Simulation summary

Task: estimate the r2SCAN+rVV10 result for TiCl4 adsorbed on bare tetragonal SrTiO3(001), SrO-ended (coverage 0.83 per nm², intact) (remark: the real surface's reconstruction is left out; a bond of the surface opens).
Answer: deformation energy of the surface 1.70 eV, adsorbate contribution to the deformation energy 2.94 eV, interaction energy between the deformed adsorbate and the deformed surface -9.14 eV, non-local dispersion part of the adsorption energy -0.38 eV, ΔZPE of adsorption 0.03 eV and largest harmonic wavenumber of the adsorbed species 866 cm-1

Task: estimate the HSE06 (relaxed in HSE06) result for one F atom replacing one O atom in a-InGaZnO4 cooled at a rate of 270 K ps⁻¹ (site: O, original first shell: 3 Zn at 1.89/1.95/2.10 Å + 1 In at 2.17 Å) (remark: a learned potential made the glass; not checked against measurements; one site in one model; includes a lasting rearrangement of the glass).
Answer: transition level (+1/-1) below E_c -0.08 eV

Q: What does DFT-HSE06 give for W on the As site (W_As) in diarsenic triselenide (#12) (at the 4i position with 6 Se nearest neighbours at 2.68 Å on average) (remark: spin-orbit coupling matters here, and is left out; less sure for a partly filled d or f shell; this method missed its lab check)?
A: The transition level (+3/+1) above E_v is 0.35 eV, the transition level (+3/+1) below E_c is 0.67 eV, the transition level (+1/-1) above E_v is 0.80 eV and the transition level (+1/-1) below E_c is 0.22 eV.

Q: What does DFT (LDA) give for tetragonal (P42/nmc) HfO2 with Mg on 3.12% of the cation sites and compensating vacancies on 1.56% of the O sites (clamped to the polar phase's (111) plane at +1% biaxial strain, in its own lowest orientation, one quasi-random Hf31MgO63 cell) (remark: the same calculation in r2SCAN+rVV10 missed its lab check; the tetragonal cell is distorted, and is tetragonal only on average)?
A: The average clamped static dielectric constant is 37.5, the out-of-plane static dielectric constant (constant strain, fourfold axis ~55° from the surface normal) is 33.3, the ε_min^S (static, smallest principal value) is 22.1, the intermediate principal static κ at fixed strain is 39.4 and the highest principal component of the static clamped-strain permittivity is 51.2.

Q: What does DFT-r2SCAN give for O solute at the Σ7(21-30)[0001] STGB in hcp Ru (1 solute atom per 0.61 nm²) (remark: only its sign was checked against measurements; the host has moments that may be an artifact)?
A: The free-surface minus interface segregation energy per solute atom (Rice-Wang, negative = embrittling), with the solute at its as-cleaved surface site is -2.00 eV and the ΔW_sep (solute at its as-cleaved surface site) is -0.53 J/m2.

Q: What does binary-encounter-Bethe (BEB) theory on Hartree-Fock orbitals with an ωB97M-V threshold give for gaseous Zn(EtCp)2 (name: bis(ethylcyclopentadienyl)zinc) (remark: not checked against measurements)?
A: The electron-impact total ionization cross section (TICS) at 8 eV is 0.166 Å², the electron-impact total ionization cross section (TICS) at 10 eV is 1.46 Å², the electron-impact total ionization cross section (TICS) at 12 eV is 3.05 Å², the electron-impact total ionization cross section (TICS) at 15 eV is 6.01 Å², the electron-impact total ionization cross section (TICS) at 20 eV is 13.0 Å² and the electron-impact total ionization cross section (TICS) at 30 eV is 23.6 Å².

Task: estimate the r2SCAN + a Boltzmann size-effect model result for bcc columbium ((001) surface orientation, [100] transport direction, no grain boundaries, purely diffuse surface scattering) (remark: the phonons aren't converged).
Answer: 295 K resistivity of a 5 nm-thick film 24.2 uOhm cm, 295 K resistivity of a 10 nm-thick film 21.8 uOhm cm and 295 K resistivity of a 20 nm-thick film 20.6 uOhm cm

Task: estimate the r2SCAN+SOC + Boltzmann transport with a constant relaxation time result for Sr2Pd2Al (Fdd2) (r2SCAN structure, axes c < a < b) (remark: the same calculation in r2SCAN missed its lab check on Hall coefficients for a constant mean free path; the mean Hall coefficient's sign depends on the scattering that is assumed).
Answer: normal Hall coefficient at 295 K (low field along a, negative for n-type conduction) -7.13 ×10⁻¹⁰ m³/C, weak-field ordinary Hall coefficient at 295 K with the magnetic field along the b axis -2.50 ×10⁻¹⁰ m³/C, ordinary Hall coefficient R_0 in the low-field limit (T = 295 K, H ∥ c, negative for electrons) -12.3 ×10⁻¹⁰ m³/C and low-field ordinary Hall constant at 295 K, averaged over field directions (positive if hole-like) -7.30 ×10⁻¹⁰ m³/C

Task: estimate the DFT-HSE06 result for La3Sn5 (#63) (r2SCAN cell and atomic positions, with c > a > b).
Answer: v_F (Fermi-surface average) 4.03 ×10⁵ m/s

Q: What does rev-vdW-DF2 give for an adlayer of atomic Br on Rh(111) (1.01 nm² cell)?
A: The work function at a coverage of 5.0 per nm² is 4.97 eV, the average QTAIM (Bader) charge per adsorbate at 5.0 nm⁻² is -0.25 e, the work function at a coverage of 6.0 per nm² is 5.04 eV, the average QTAIM (Bader) charge per adsorbate at 6.0 nm⁻² is -0.25 e, the work function at a coverage of 7.0 per nm² is 5.29 eV and the average QTAIM (Bader) charge per adsorbate at 7.0 nm⁻² is -0.25 e.

Task: estimate the PBEsol ΔSCF on r2SCAN+rVV10 geometries result for a Cl atom (in Cl3Ta; bonded to Ta, and to 2 Mo of the surface) of reacted TaCl5 (split into Cl3Ta (on Mo) and 2 × Cl (on Mo)) on bare (110)-oriented molybdenum surface (coverage 0.89 × 10¹⁴ cm⁻²) (remark: its lab check passed, but had no case like this; other products may be lower).
Answer: Cl 2p3/2 binding energy (referenced to the Fermi level, calibrated to one measured line) 199.54 eV

Q: What does rev-vdW-DF2//r2SCAN+rVV10 give for the reaction [C2H3O2]* + MoCl5 → Cl* + [C2H3O2]MoCl4* at a full inhibitor layer of acetic acid (bound by AcOH + OH* → C2H3O2* + H2O; 5.4 per nm²) on amorphous Al2O3 with 7.2×10¹⁴ OH/cm² (slab cell with a surface area of 1.11 nm²) (remark: not checked against measurements; one patch of a glass that a learned potential made; other bonds change too; the reference layer relaxed to a lower form; the slab has a lower form)?
A: The energy change of reaction from isolated reactants to adsorbed products is 0.03 eV.

Task: estimate the transition-state theory on HSE06-D3(BJ)//r2SCAN+rVV10 with a ωB97M-V cluster correction result for the reaction GeH3CH3(g) → GeH2CH3* + H* (dissociative adsorption) at the two atoms of one dimer (bare Si and bare Si) on otherwise H-covered Si(001)-2×1 (2.36 nm² cell) (remark: r2SCAN+rVV10 missed its lab check on barriers).
Answer: log10 r (r in s⁻¹ per free site), from the gas phase at 1 Torr and 400 °C 2.5, log10 r (r in s⁻¹ per free site), from the gas phase at 1 Torr and 600 °C 2.3, log10 r (r in s⁻¹ per free site), from the gas phase at 1 Torr and 800 °C 2.3, log10 r (r in s⁻¹ per free site), from the gas phase at 1 Torr and 1000 °C 2.3, common logarithm of the rate constant in s⁻¹ for the adsorbed reactant to cross the barrier at 400 °C 9.2 and common logarithm of the rate constant in s⁻¹ for the adsorbed reactant to cross the barrier at 600 °C 9.8

Task: estimate the r2SCAN+rVV10 + harmonic transition-state theory on rescaled r2SCAN geometries and vibrations result for He migration by the interstitial mechanism in W (Im-3m) (remark: not checked against measurements; rough, as the barrier is comparable to kT; most of the impurity would be trapped at vacancies, so a measured diffusivity would be lower).
Answer: log₁₀ D (D in m²/s) at 100 °C -8.3, log₁₀ D (D in m²/s) at 400 °C -7.8, log₁₀ D (D in m²/s) at 800 °C -7.6, apparent activation energy of the diffusion coefficient at 400 °C 0.08 eV and log₁₀ of the diffusivity prefactor in m²/s at 400 °C -7.2

Task: estimate the B3LYP-D4/C-PCM result for the aqueous cleavage of the Ge-H bond of GeH(GeH3)2-H (a cluster model of germanium) by HF with HCl (direct reaction with 1 M pre-associated etchant without forming an adduct, 3 extra explicit solvent waters) (remark: this method missed its lab check; ωB97M-V's barriers for Ge and SiGe are far above those from measured etch rates).
Answer: G(top) − G(bottom) at 25 °C for the two points that set the ωB97M-V barrier 115.3 kJ mol⁻¹

Task: estimate the DFT-r2SCAN result for interstitial Co in TaC (Fm-3m) (remark: not checked against measurements).
Answer: solution energy of Co relative to bulk Co 4.68 eV

Task: estimate the PBEsol ΔSCF on r2SCAN+rVV10 geometries result for a surface O atom (bonded to H and Si, and to Zr of the adsorbate; level with the adsorbate-free surface's top heavy atom) beside the adsorbed product of the step O-Zr(NMe2)3* → O-ZrH(NMe2)2* + MeN=CH2 (earlier: Zr(NMe2)4 binds at O-H and loses NMe2 as HNMe2) on hydroxylated α-cristobalite SiO2(101) (single silanols, 4.9 OH/nm²) (coverage 0.61 × 10¹⁴ cm⁻²) (remark: its lab check passed, but had no case like this; the product may have lower forms).
Answer: O 1s XPS binding energy referred to the vacuum level of the surface before adsorption and calibrated to a single measured peak 538.96 eV and binding energy offset of the oxygen 1s photoemission peak from the substrate's own peak 1.02 eV

Task: estimate the DFT-r2SCAN result for migration of the Cu interstitial in beta-gallium sesquioxide (#12) (path: the lowest for long-range travel along one line, charge +2) (remark: not checked against measurements).
Answer: E_mig 0.20 eV

Q: What does HSE06-D3(BJ)//r2SCAN+rVV10 with a CCSD(T) cluster correction give for the reaction I* + H* → HI(g) (recombinative desorption) at the two atoms of one dimer (Ge-I and Ge-H) on otherwise H-passivated Si(001)-2×1 surface (lateral cell area of 2.36 nm²) (remark: r2SCAN+rVV10 missed its lab check on barriers; a lower path may exist; a spin crossing wasn't calculated)?
A: The energetic span δE, max(E_j − E_i) with state j after state i, desorption included is 2.56 eV.

Q: What does DFT (LDA) give for vacancy-compensated Ba-doped ZrO2 in the antipolar Pbca structure, 3.12% Ba on cation sites, 1.56% V_O on O sites (0% biaxial strain relative to the polar phase's (001) plane, lowest-energy orientation for this phase, one Zr31BaO63 SQS cell) (remark: not checked against measurements)?
A: The pseudocubic lattice parameter, shortest axis is 5.017 Å, the intermediate-length cell edge in the pseudocubic setting is 5.049 Å and the longest pseudocubic lattice parameter is 5.232 Å.

Task: estimate the rev-vdW-DF2 on r2SCAN+rVV10 geometries result for Rh (single atom) / free-standing pristine 1L 1H-MoS2 (remark: not checked against measurements).
Answer: cross-layer diffusion barrier starting at the landing site 4.01 eV

Task: estimate the r2SCAN + dilute-defect thermodynamics with r2SCAN vibrations result for a Cu interstitial (Cu_i) in copper (#225) (Cu-Cu split interstitial at an Cu site, axis close to ⟨100⟩) (remark: not checked against measurements).
Answer: log10 of the equilibrium defect site fraction at 400 °C (per lattice site) -20.2

Q: What does r2SCAN+rVV10 give for the reaction CH3(g) + H* → CH4(g) (abstraction by a radical) at a surface P atom on H:InP(001)-2×2 (dimers with one H each, 1.39 nm² simulation cell) (remark: this method missed its lab check on barriers)?
A: The barrier height referenced to the adsorbed state is 0.02 eV, the apparent activation energy (TS relative to the separated reactants) is -0.10 eV, the reverse barrier from the adsorbed products is 1.45 eV and the energetic span δE, max(E_j − E_i) with state j after state i, desorption included is 0.20 eV.

Task: estimate the DFT-r2SCAN result for a N antisite on the O site neighboring a missing O atom (N_O–v_O) in disilicon dinitride oxide (#36) (charge -1, Cs symmetry, local vibrational mode: the highest of 2, an asymmetric Si-N-Si stretch) (remark: the structure may be metastable in r2SCAN).
Answer: fractional contribution of the defect's nitrogen atom to the kinetic energy of the mode 0.76, greater of the fractional contributions to the mode kinetic energy from the 2 Si neighbours 1.62 Å away from the N of the defect 0.09 and lesser of the fractional contributions to the mode kinetic energy from the 2 Si neighbours 1.62 Å away from the N of the defect 0.09

Q: What does CCSD(T)//ωB97X-D3(BJ) give for the gas-phase dissociative ionization e⁻ + IrMeCl3 → IrMeCl2⁺ + Cl + 2 e⁻ (remark: not checked against measurements; a ground state's spin is unsure)?
A: The thermodynamic energy threshold E_thr at 0 K is 11.67 eV.

Task: estimate the LAK result for CaNi2Si (P63/mmc) (r2SCAN structure).
Answer: v_F (Fermi-surface average) 6.16 ×10⁵ m/s

Q: What does r2SCAN molecular dynamics give for a recoil event initiated on the germanium sublattice of germanium (#227) (T = 0 K, 144 atoms, CN = 4 (Ge), initial velocity along [-1 -0.52 -0.09], 43° off the PKA→bonded neighbor vector, impact parameter b = 1.2 Å to Ge 3.8 Å ahead)?
A: The maximum excursion d_max of the primary knock-on atom (PKA) following a recoil of 17.2 eV is 4.71 Å.

Task: estimate the DD-r2SCAN + one-dimensional multiphonon theory with HSE06 coupling result for La on Hf's site next to a vacancy of O in monoclinic HfO2 (P21/c) (on the O site with 3 Hf neighbours at a mean 2.08 Å, net spin 0 μB at charge +1 and 1 μB at charge 0) (remark: near or past the s-wave limit, so it only shows fast capture; such values missed their lab check badly, and real capture can be far faster).
Answer: electron-capture cross section of the +1 charge state at 300 K, direct multiphonon process 9.3e-16 cm²

Task: estimate the rev-vdW-DF2//r2SCAN+rVV10 result for the reaction Cl(g) → Cl(surface) on TiN(100) slab, initially bare, with Cl surface coverage of 16.8 atoms per square nanometre (A = 0.71 nm² per surface cell) (remark: not checked against measurements; a rebuilt layer, which a real surface needn't reach; the slab may be too thin).
Answer: cumulative average reaction energy up to this coverage, starting from zero -2.94 eV

Q: What does PBE0-D3(BJ)//ωB97X-D3(BJ) give for the reaction IrO2I(g) + e⁻ → IrOI⁺(g) + O⁻(g) + e⁻ (remark: not checked against measurements; a ground state's spin is unsure)?
A: The thermodynamic energy threshold E_thr at 0 K is 12.89 eV.

Q: What does optB88-vdW//r2SCAN+rVV10 give for MoO2Cl2 adsorbed on amorphous TiO2 with 4.1×10¹⁴ OH/cm² (slab cell with a surface area of 1.46 nm²) (remark: not checked against measurements; one patch of a glass that a learned potential made)?
A: The ΔE_ads for the molecularly adsorbed state (negative = stable) is -1.27 eV.

Q: What does DFT-PBEsol give for an Al antisite on the Ni site (Al_Ni) in beta-nickel monoaluminide (remark: not checked against measurements)?
A: The Ω_rel is 6.8 Å3, the strain derivative of the formation energy under tensile biaxial strain in the (001) plane is -51 meV/% and the slope of defect formation energy vs. axial tensile strain, uniaxial stress in the [100] direction is -16 meV/%.